Simulation summary

With PBE, we obtain for a (10-10)-oriented tungsten carbide surface (#194) (12.6 Å film) a mean nearest-neighbour distance of 2.173 Å, a film thickness (nucleus to nucleus) of 11.32 Å and a min. internuclear distance of 2.111 Å. With LDA, we obtain for the (111) surface of YB6 (Pm-3m) (4.7 Å film) a mean nearest-neighbour distance of 1.770 Å, a film thickness (nucleus to nucleus) of 3.136 Å and a min. internuclear distance of 1.606 Å. With PBE+D3(BJ), we obtain for a sheet of Sb2Te3 (R-3m) (2 layers) a mean nearest-neighbour distance of 3.022 Å, a thickness excluding van der Waals radii of 17.36 Å and a mean interlayer spacing ⟨d⟩ of 9.992 Å. With PBE+D3(BJ), we obtain for a sheet of ReSTe (P63mc) (3 layers) a mean nearest-neighbour distance of 2.503 Å, a thickness excluding van der Waals radii of 16.73 Å and a mean interlayer spacing ⟨d⟩ of 6.596 Å.